Crystal, Symmetry, Case, Method, Result
cubic CrRuIrAl, #216, 193Ir Mössbauer spectroscopy, DFT-r2SCAN, quadrupole splitting (Ir) -0.13 mm/s; field gradient Vzz (Ir) -0.79 ×10²¹ V/m²; field gradient's asymmetry (Ir) 0.69
monoclinic AuGa5, #12, 197Au Mössbauer spectroscopy, DFT-r2SCAN, quadrupole splitting (Au) 0.64 mm/s; field gradient Vzz (Au) 5.96 ×10²¹ V/m²; field gradient's asymmetry (Au) 0.35
cubic BaAuAl, #198, 197Au Mössbauer spectroscopy, DFT-r2SCAN, quadrupole splitting (Au) 4.50 mm/s; field gradient Vzz (Au) 42.4 ×10²¹ V/m²; field gradient's asymmetry (Au) 0.00
SrAuSn3, Cmmm, 197Au Mössbauer spectrum, DFT-r2SCAN, quadrupole splitting (Au) -0.86 mm/s; field gradient Vzz (Au) -8.07 ×10²¹ V/m²; field gradient's asymmetry (Au) 0.22
tetragonal Pd15AuBi4, #123, 197Au Mössbauer spectroscopy, DFT-r2SCAN, quadrupole splitting (Au) 0.38 mm/s; field gradient Vzz (Au) 3.55 ×10²¹ V/m²; field gradient's asymmetry (Au) 0.00
monoclinic Zr2Ir2Ge, #15, 193Ir Mössbauer spectroscopy, DFT-r2SCAN, quadrupole splitting (Ir) 4.94 mm/s; field gradient Vzz (Ir) 29.1 ×10²¹ V/m²; field gradient's asymmetry (Ir) 0.80
orthorhombic Nb6Rh5Ir, #71, 193Ir Mössbauer spectroscopy, DFT-r2SCAN, quadrupole splitting (Ir) 0.49 mm/s; field gradient Vzz (Ir) 3.16 ×10²¹ V/m²; field gradient's asymmetry (Ir) 0.17
Ni6IrPd, P4/mmm, 193Ir Mössbauer spectrum, DFT-r2SCAN, quadrupole splitting (Ir) -0.25 mm/s; field gradient Vzz (Ir) -1.62 ×10²¹ V/m²; field gradient's asymmetry (Ir) 0.00
hexagonal La6AuTe2, #189, 197Au Mössbauer spectroscopy, r²SCAN+rVV10, quadrupole splitting (Au) 2.50 mm/s; field gradient Vzz (Au) 23.5 ×10²¹ V/m²; field gradient's asymmetry (Au) 0.06
tetragonal NbPd14Au, #123, 197Au Mössbauer spectroscopy, DFT-r2SCAN, quadrupole splitting (Au) 0.35 mm/s; field gradient Vzz (Au) 3.26 ×10²¹ V/m²; field gradient's asymmetry (Au) 0.00
tetragonal PrIr4B4, #86, 193Ir Mössbauer spectroscopy, DFT-r2SCAN, quadrupole splitting (Ir) -1.99 mm/s; field gradient Vzz (Ir) -11.8 ×10²¹ V/m²; field gradient's asymmetry (Ir) 0.76
orthorhombic Rb2AuSb, #63, 197Au Mössbauer spectroscopy, r²SCAN+rVV10, quadrupole splitting (Au) -5.28 mm/s; field gradient Vzz (Au) -49.7 ×10²¹ V/m²; field gradient's asymmetry (Au) 0.07
CaIrGe, P4/nmm, 193Ir Mössbauer spectrum, DFT-r2SCAN, quadrupole splitting (Ir) 1.06 mm/s; field gradient Vzz (Ir) 6.87 ×10²¹ V/m²; field gradient's asymmetry (Ir) 0.00
orthorhombic TaPd3Au2, #65, 197Au Mössbauer spectroscopy, DFT-r2SCAN, quadrupole splitting (Au) -0.86 mm/s; field gradient Vzz (Au) -7.15 ×10²¹ V/m²; field gradient's asymmetry (Au) 0.94
rhombohedral Pd3IrSe8, #166, 193Ir Mössbauer spectroscopy, r²SCAN+rVV10, quadrupole splitting (Ir) 1.79 mm/s; field gradient Vzz (Ir) 11.6 ×10²¹ V/m²; field gradient's asymmetry (Ir) 0.00
rhombohedral SmAu3Al7, #167, 197Au Mössbauer spectroscopy, DFT-r2SCAN, quadrupole splitting (Au) -0.74 mm/s; field gradient Vzz (Au) -6.24 ×10²¹ V/m²; field gradient's asymmetry (Au) 0.83